{"compound": "CrLiS₂", "space_group": "C2/m", "method": "LAK", "remark": "doubtful: it includes the strain energy of another functional's geometry", "formation energy [eV/atom]": -1.27}
{"compound": "Ca₂Rh₃V", "space_group": "R3̄m", "method": "N12", "remark": "doubtful: it includes the strain energy of another functional's geometry", "formation energy [eV/atom]": -0.30}
{"compound": "Cl₆Cs₂InLi", "space_group": "Fm3̄m", "method": "SevenNet-l3i5 (machine-learned potential)", "formation energy [eV/atom]": -1.69}
{"compound": "Fe3CoNi4", "space_group": "P4/mmm", "method": "SevenNet-l3i5 (machine-learned potential)", "formation energy [eV/atom]": -0.06}
{"compound": "In2STe2", "space_group": "C2/m", "method": "rev-vdW-DF2", "formation energy [eV/atom]": -0.34}
{"compound": "MoAu2", "space_group": "P6/mmm", "method": "DFT (PBEsol)", "formation energy [eV/atom]": 0.29}
{"compound": "HLi₂S₄Sb", "space_group": "P1", "method": "DFT-LDA", "remark": "doubtful: it includes the strain energy of another functional's geometry", "formation energy [eV/atom]": -0.63}
{"compound": "Br₆C₄", "space_group": "C2/m", "method": "r2SCAN meta-GGA", "remark": "doubtful: it includes the strain energy of another functional's geometry", "formation energy [eV/atom]": 0.28}
{"compound": "As₄Ga₇PSb₂", "space_group": "R3m", "method": "PET-MAD-S 1.6 (machine-learned potential)", "formation energy [eV/atom]": -0.36}
{"compound": "CsI₄MgRb", "space_group": "Cmmm", "method": "r2SCAN+rVV10", "remark": "doubtful: it includes the strain energy of another functional's geometry", "formation energy [eV/atom]": -1.73}
{"compound": "C₃Ge₅Si₄", "space_group": "Pm", "method": "vdW-DF2", "remark": "doubtful: it includes the strain energy of another functional's geometry", "formation energy [eV/atom]": 0.48}
{"compound": "GaB4P4Sb", "space_group": "Imm2", "method": "mBEEF", "remark": "doubtful: it includes the strain energy of another functional's geometry", "formation energy [eV/atom]": -0.14}